First-principles data

According to r2SCAN+rVV10, triclinic C$_{8}$H$_{6}$N$_{4}$OS (P$\bar{1}$, triclinic) has a first-neighbor distance r(C–H) of 1.08 Å, a first-neighbor distance r(C–N) of 1.32 Å and a first-neighbor distance r(O–S) of 1.49 Å.
At the DFT (r2SCAN) level, orthorhombic Pd$_{5}$Ti (Cmmm, orthorhombic) shows a first-neighbor distance r(Ti–Pd) of 2.70 Å and a NN Pd–Pd separation of 2.71 Å.
According to DFT (r2SCAN), monoclinic FLa$_{2}$O$_{5}$Sb (P2$_{1}$/c, monoclinic) has a first-neighbor distance r(Sb–O) of 1.94 Å, a first-neighbor distance r(La–O) of 2.44 Å and a first-neighbor distance r(La–F) of 2.48 Å.
According to r2SCAN+rVV10, monoclinic Cd$_{2}$PuRb$_{2}$Te$_{4}$ (C2/m, monoclinic) has a first-neighbor distance r(Cd–Te) of 2.80 Å, a first-neighbor distance r(Pu–Te) of 3.22 Å and a first-neighbor distance r(Rb–Te) of 3.74 Å.
At the DFT (r2SCAN) level, cubic Be$_{4}$TcTi (F$\bar{4}$3m, cubic) shows a NN Be–Be separation of 2.19 Å, a first-neighbor distance r(Tc–Be) of 2.59 Å and a first-neighbor distance r(Ti–Be) of 2.60 Å.
According to DFT (r2SCAN), tetragonal AgLaMgSn$_{2}$ (I$\bar{4}$m2, tetragonal) has a NN Sn–Sn separation of 2.81 Å, a first-neighbor distance r(Ag–Sn) of 2.83 Å, a first-neighbor distance r(Mg–Sn) of 2.83 Å and a first-neighbor distance r(La–Sn) of 3.51 Å.
At the DFT (r2SCAN) level, tetragonal CaPd$_{4}$Sc$_{3}$ (P4/mmm, tetragonal) shows a first-neighbor distance r(Sc–Pd) of 2.76 Å and a first-neighbor distance r(Ca–Pd) of 3.15 Å.
At the DFT (r2SCAN) level, SrMg2Rh2B (P4/mmm) shows a first-neighbor distance r(Rh–B) of 2.11 Å, a first-neighbor distance r(Mg–Rh) of 2.61 Å and a first-neighbor distance r(Sr–B) of 3.15 Å.
According to r2SCAN+U+rVV10, triclinic AgBrCl$_{3}$Fe (P1, triclinic) has a first-neighbor distance r(Fe–Cl) of 2.21 Å, a first-neighbor distance r(Fe–Br) of 2.36 Å and a first-neighbor distance r(Ag–Cl) of 2.54 Å.
At the DFT (r2SCAN) level, rhombohedral Cs$_{2}$O$_{12}$Ta$_{3}$U (R$\bar{3}$m, rhombohedral) shows a first-neighbor distance r(Ta–O) of 1.96 Å, a first-neighbor distance r(U–O) of 2.06 Å and a first-neighbor distance r(Cs–O) of 3.27 Å.
At the DFT (r2SCAN) level, Mg5In6Bi (Immm) shows a first-neighbor distance r(Mg–In) of 3.09 Å and a first-neighbor distance r(Mg–Bi) of 3.17 Å.
According to r2SCAN+U, tetragonal FeO$_{10}$Si$_{4}$Zn (P4/ncc, tetragonal) has a first-neighbor distance r(Si–O) of 1.61 Å, a first-neighbor distance r(Fe–O) of 2.06 Å and a first-neighbor distance r(Zn–O) of 2.08 Å.
At the r2SCAN+U level, Na2NiRhO4 (P2/m) shows a first-neighbor distance r(Rh–O) of 2.00 Å, a first-neighbor distance r(Ni–O) of 2.04 Å and a first-neighbor distance r(Na–O) of 2.30 Å.
According to r2SCAN+rVV10, monoclinic C$_{14}$H$_{19}$NO$_{2}$ (P2$_{1}$, monoclinic) has a first-neighbor distance r(C–H) of 1.09 Å, a first-neighbor distance r(C–O) of 1.23 Å, a NN C–C separation of 1.35 Å and a first-neighbor distance r(C–N) of 1.35 Å.
At the r2SCAN+rVV10 level, Cs5TcO4Cl2 (Amm2) shows a first-neighbor distance r(Tc–O) of 1.83 Å, a first-neighbor distance r(Cs–O) of 2.93 Å and a first-neighbor distance r(Cs–Cl) of 3.29 Å.
According to DFT (r2SCAN), tetragonal AlCo$_{2}$Sc$_{3}$ (P4/mmm, tetragonal) has a first-neighbor distance r(Sc–Co) of 2.69 Å and a first-neighbor distance r(Sc–Al) of 2.94 Å.
At the r2SCAN+rVV10 level, triclinic C$_{11}$H$_{8}$Cl$_{4}$N$_{3}$ORe (P$\bar{1}$, triclinic) shows a first-neighbor distance r(C–H) of 1.08 Å, a NN N–N separation of 1.29 Å, a first-neighbor distance r(C–N) of 1.34 Å, a NN C–C separation of 1.38 Å, a first-neighbor distance r(Re–O) of 1.67 Å and a first-neighbor distance r(C–Cl) of 1.72 Å.
According to r2SCAN+rVV10, rhombohedral C$_{9}$H$_{6}$N$_{12}$S$_{4}$Zn$_{4}$ (R3m, rhombohedral) has a first-neighbor distance r(C–H) of 1.08 Å, a first-neighbor distance r(C–N) of 1.17 Å, a first-neighbor distance r(C–S) of 1.62 Å, a first-neighbor distance r(Zn–N) of 1.93 Å and a first-neighbor distance r(Zn–S) of 2.29 Å.
According to r2SCAN+U, monoclinic Cu$_{3}$Nb$_{2}$O$_{12}$Ti$_{2}$ (C2/m, monoclinic) has a first-neighbor distance r(Cu–O) of 1.95 Å, a first-neighbor distance r(Ti–O) of 1.97 Å and a first-neighbor distance r(Nb–O) of 1.98 Å.
According to DFT (r2SCAN), orthorhombic AlMnTi (Amm2, orthorhombic) has a NN Mn–Mn separation of 2.38 Å, a NN Al–Al separation of 2.46 Å, a first-neighbor distance r(Mn–Al) of 2.47 Å, a first-neighbor distance r(Ti–Mn) of 2.90 Å and a first-neighbor distance r(Ti–Al) of 2.91 Å.
At the DFT (r2SCAN) level, orthorhombic Au$_{5}$Sr$_{6}$ (Immm, orthorhombic) shows a first-neighbor distance r(Sr–Au) of 3.27 Å.
At the DFT (r2SCAN) level, orthorhombic Co$_{2}$InMg$_{6}$ (Immm, orthorhombic) shows a NN Co–Co separation of 2.18 Å, a first-neighbor distance r(Mg–Co) of 2.62 Å and a first-neighbor distance r(Mg–In) of 2.90 Å.
According to r2SCAN+U, MgNiO$_{4}$Si olivine has a first-neighbor distance r(Si–O) of 1.62 Å, a first-neighbor distance r(Mg–O) of 2.05 Å and a first-neighbor distance r(Ni–O) of 2.07 Å.
According to r2SCAN+rVV10, monoclinic CaNb$_{2}$O$_{7}$Tl$_{2}$ (C2/m, monoclinic) has a first-neighbor distance r(Nb–O) of 1.87 Å, a first-neighbor distance r(Tl–O) of 2.57 Å and a first-neighbor distance r(Ca–O) of 2.66 Å.